[optB88-vdW//rev-vdW-DF2] Sc(CH3NC(CH3)NCH2)Cp2 adsorbed on Al/Sc-terminated Al3Sc(111) (remark: the same calculation in rev-vdW-DF2 missed its lab check; some starts fell apart, so it may be short-lived): formation energy relative to Sc(s), CH₄(g), NH₃(g) and H₂(g) = 11.09 eV
[r2SCAN+rVV10//rev-vdW-DF2] H adatom on Mo(110) precovered with 11.4 H atoms per nm², A = 1.75 nm² (remark: the same calculation in rev-vdW-DF2 missed its lab check on clean surfaces): formation energy with H₂(g) as the reference state = -0.84 eV
[rev-vdW-DF2] CH₃C(O)₂CHC(CH₃)O on the (101̄5) surface of ruthenium (remark: this method missed its lab check): reaction energy to form it from the gases CH₄, H₂O and H₂ = 3.04 eV
[r2SCAN+rVV10//rev-vdW-DF2] Cp adsorbed on Si-terminated C49-TiSi2(021) (axes a < c < b) (remark: the same calculation in rev-vdW-DF2 missed its lab check): formation energy ΔE_f with respect to gaseous CH₄ and H₂ = 5.96 eV
[HISS] F_O in amorphous In-Ga-Zn-O (In:Ga:Zn = 1:2:1), O site with Ga, Zn and In neighbors at 1.84, 1.92 and 2.10 Å in the pristine host, Fermi level at the CBM, relative to ½F₂ and ½O₂ (remark: a learned potential made the glass; not checked against measurements; one site in one model): E^f (q = +1) = -0.12 eV, E^f (q = -1) = 0.30 eV
[HSE06] N_O defect in amorphous In₂O₃, O site with original O–In bond lengths of 2.17, 2.18, 2.29 and 2.37 Å, E_F at the CBM, referenced to ½N₂ and ½O₂ (remark: a learned potential made the glass; not checked against measurements, and a related check on crystals missed; one site in one model): E^f (q = +1) = 4.40 eV, E^f (q = -1) = 4.80 eV
[RPBE//rev-vdW-DF2] Ti(HBr)NBr₂ on N/Ti-terminated TiN(100) (remark: the same calculation in rev-vdW-DF2 missed its lab check; a bond is so stretched that an adsorbate may be little more than its pieces; some starts fell apart, so it may be short-lived): formation energy relative to Ti(s), HBr(g), NH₃(g) and H₂(g) = -3.42 eV
[RPBE//rev-vdW-DF2] BN on the (211) surface of rhodium (remark: the same calculation in rev-vdW-DF2 missed its lab check): reaction energy to form it from the gases BH₃, NH₃ and H₂ = -1.27 eV
[rev-vdW-DF2] CH3CH2CHC adsorbed on Co(0001) (remark: this method missed its lab check): formation energy ΔE_f with respect to gaseous CH₄ and H₂ = 2.96 eV
[DD-PBE0] F_i in low-density a-InGaZnO₄ (ρ = 5.24 g/cm³), site of a threefold-coordinated fluoride anion at charge -1, F bound to Zn at 2.21 Å and In at 2.22 and 2.63 Å, E_F at the bottom of the conduction band, with respect to ½F₂ (remark: a learned potential made the glass; not checked against measurements; one site in one model): E^f (q = -1) = -4.03 eV
[r2SCAN] missing O atom near the interface of a Si₄O₅N₂ film on Si(001), 0.6 Å into the Si from interface 2, at a site bonded to 2 Si, Fermi level at the VBM of Si, against O2 molecules (remark: one site in one model; a nearby site is lower; a lower state of another sort isn't counted; not checked against measurements): defect formation energy E_f for q = 0 = 4.25 eV
[HSE06] interstitial H near the interface of monoclinic HfO2(001) on amorphous SiO2, 4.4 Å into the amorphous SiO2 from interface 2, bonded to 1 O at charge +1, bonded to 1 Si at charge -1, Fermi level at the VBM of monoclinic HfO2, against H2 molecules (remark: one site in one model; its depth differs with its charge; not checked against measurements): defect formation energy E_f for q = +1 = -2.31 eV
[DD-PBE0] F_O defect in amorphous Ga₂O₃, O site, pre-defect bonds to Ga of 1.83/1.91/1.92 Å, E_F = E_C, vs. ½F₂ and ½O₂ (remark: a learned potential made the glass; not checked against measurements; one site in one model): E^f (q = +1) = 1.31 eV
[r2SCAN] F on O's site in amorphous In-Ga-Zn oxide (In:Ga:Zn = 5:1:3), at an O site originally bonded to In at 2.07 Å, Zn at 2.15 Å, In at 2.23 Å, In at 2.34 Å, Fermi level at the conduction band minimum, against ½F2 and ½O2 (remark: a learned potential made the glass; not checked against measurements; one site in one model; may include the glass's own relaxation): E^f (q = +1) = -1.92 eV
[r2SCAN+rVV10//rev-vdW-DF2] MoI/β-Mo₂N(001) (mixed Mo/N termination) (remark: the same calculation in rev-vdW-DF2 missed its lab check): formation energy relative to Mo(s), HI(g) and H₂(g) = -0.63 eV
[RPBE//rev-vdW-DF2] Hf(NH3)Cl2 adsorbed on Hf/N-terminated HfN(100) (remark: the same calculation in rev-vdW-DF2 missed its lab check; the program warned about an electronic state): formation energy relative to Hf(s), HCl(g), NH₃(g) and H₂(g) = -4.04 eV
[rev-vdW-DF2] CCHCHCCHCO on the (111) surface of iridium (remark: this method missed its lab check): reaction energy to form it from the gases CH₄, H₂O and H₂ = 6.12 eV
[HSE06] F_O in amorphous In-Ga-Zn-O (In:Ga:Zn = 2:1:3), at an O site originally bonded to Ga at 1.84 Å, Zn at 2.00 Å, Ga at 2.15 Å, In at 2.18 Å, Fermi level at the conduction band minimum, against ½F2 and ½O2 (remark: a learned potential made the glass; not checked against measurements; one site in one model): E^f (q = +1) = -0.63 eV, E^f (q = -1) = 0.41 eV
[r2SCAN+rVV10//rev-vdW-DF2] Al(C₂H₅)Br/Al₃Ta(110) (Al-terminated) (remark: the same calculation in rev-vdW-DF2 missed its lab check): formation energy relative to Al(s), HBr(g), CH₄(g) and H₂(g) = -0.74 eV
[optB88-vdW//rev-vdW-DF2] CH2C(C)CH adsorbed on Al-terminated RuAl(100) precovered with 1.9 tmm per nm², 1.07 nm² cell, tmm: trimethylenemethane (remark: the same calculation in rev-vdW-DF2 missed its lab check on clean surfaces): formation energy ΔE_f with respect to gaseous CH₄ and H₂ = 5.69 eV, ΔΔE_ads vs. clean surface (positive = weaker binding) = -0.04 eV
[r2SCAN] interstitial O near the interface of amorphous Al2O3 on bixbyite In2O3(001), 1.9 Å into the amorphous Al2O3 from interface 2, bonded to 2 Al + 1 In at charge +2, bonded to 4 Al at charge -2, Fermi level at the VBM of bixbyite In2O3, against O2 molecules (remark: one site in one model; not checked against measurements): defect formation energy E_f for q = -2 = 4.34 eV
[r2SCAN+rVV10//rev-vdW-DF2] Al(C₂H₅)F on Al/Co-terminated CoAl(110) (remark: the same calculation in rev-vdW-DF2 missed its lab check; the slab's lower magnetic state isn't used): formation energy relative to Al(s), CH₄(g), HF(g) and H₂(g) = -1.60 eV
[r2SCAN+rVV10//rev-vdW-DF2] BHCl on the (111) surface of copper (remark: the same calculation in rev-vdW-DF2 missed its lab check): reaction energy to form it from the gases BH₃, HCl and H₂ = -1.67 eV
[optB88-vdW//rev-vdW-DF2] Zr(CH3)Cp adsorbed on Si-terminated ZrSi2(021) (axes c < a < b) (remark: the same calculation in rev-vdW-DF2 missed its lab check): formation energy relative to Zr(s), CH₄(g) and H₂(g) = 3.49 eV
[rev-vdW-DF2] Al(N(CH₃)₂)(CH₃) surface species on γ-TiAl(110) cut so that Al forms the outermost layer (remark: this method missed its lab check): formation energy relative to Al(s), CH₄(g), NH₃(g) and H₂(g) = 0.44 eV
[HISS] self-localized holes in the peroxide configuration (q = +2) in an amorphous In-Zn-O network with 1 In to every 3 Zn, on atoms within a few Å of an O site at the top of the valence band, originally bonded to Zn at 1.91 Å, Zn at 2.06 Å, Zn at 2.08 Å, In at 2.15 Å, Fermi level at the conduction band minimum, against the perfect film (remark: a learned potential made the glass; not checked against measurements, and a related check on crystals missed; one site in one model): E^f (q = +2) = 3.86 eV
[HSE06+D3(BJ)] interstitial H near the interface of amorphous HfO2 on monolayer WSe2, 0.3 Å into the monolayer WSe2 from interface 1, bonded to 1 O at charge +1, bonded to 1 Hf at charge -1, Fermi level at the VBM of monolayer WSe2, against H2 molecules (remark: one site in one model; its depth differs with its charge; not checked against measurements): defect formation energy E_f for q = +1 = -0.93 eV, defect formation energy E_f for q = -1 = 1.77 eV
[HISS] substitutional F on the O site in amorphous Ga-Zn-O (Ga:Zn = 5:1), O site, pre-defect bonds to Ga of 1.87/1.93/1.95 Å, E_F = E_C, vs. ½F₂ and ½O₂ (remark: a learned potential made the glass; not checked against measurements; one site in one model; includes a lasting rearrangement of the glass): E^f (q = +1) = 0.42 eV
[r2SCAN] O_i in a-In-Ga-O (In:Ga = 1:2), local structure when q = 0: peroxide unit, one O bound to Ga/In at 1.83/2.26 Å, the other to In/In at 2.14/2.45 Å, E_C − E_F = 0, energy referred to ½O₂ (remark: a learned potential made the glass; not checked against measurements, and a related check on crystals missed; one site in one model; includes a lasting rearrangement of the glass): E^f (q = -2) = -1.27 eV
[RPBE//rev-vdW-DF2] CH₂C(CH)CH₂* on the N-terminated ε-TaN(101̄1) surface (remark: the same calculation in rev-vdW-DF2 missed its lab check): formation energy ΔE_f with respect to gaseous CH₄ and H₂ = 4.07 eV
[HSE06] interstitial O in amorphous In-Ga-Zn oxide (In:Ga:Zn = 1:1:4), mean over 3 sites with 1 In + 2 Zn around the defect's anion, Fermi level at the conduction band minimum, against ½O2 (remark: a learned potential made the glass; not checked against measurements, and a related check on crystals missed): E^f (q = -2) = -1.02 eV
[HISS] Si vacancy near the interface of SiO2 on 4H-SiC(11-20), 5.3 Å into the 4H-SiC from interface 2, at a site bonded to 4 C, Fermi level at the VBM of 4H-SiC, against Si (remark: one site in one model; not checked against measurements): defect formation energy E_f for q = -1 = 9.90 eV, defect formation energy E_f for q = -2 = 12.73 eV, defect formation energy E_f for q = -3 = 16.02 eV, defect formation energy E_f for q = -4 = 19.84 eV